Calculated properties

Task: estimate the DFT (PBEsol) result for a neutral Ba-on-Rh antisite (5-fold site) in BaRh6Ge4 (P-6m2) (33-atom cell).
Answer: density of states within about 0.4 eV of the Fermi level 0.441 states/eV per atom

Q: What does BEEF-vdW give for Ru substituting for V in Hf3Ti2VN6 (P3m1) (1 in 4)?
A: The density of states within about 0.4 eV of the Fermi level is 0.392 states/eV per atom, the spin polarisation near the Fermi level is 5.68 %, the net spin moment of the cell is 2.033 μB and the largest spin moment on one atom is 0.610 μB.

Task: estimate the r²SCAN+SOC result for a neutral Ti-on-Ga antisite in Ti2Ga (I4/mmm) (27-atom cell).
Answer: density of states within about 0.4 eV of the Fermi level 0.829 states/eV per atom

Q: What does r2SCAN meta-GGA give for S substituting for N (site 5 of 5) in V2W4CN5 (P3m1) (20% S)?
A: The density of states within about 0.4 eV of the Fermi level is 0.347 states/eV per atom.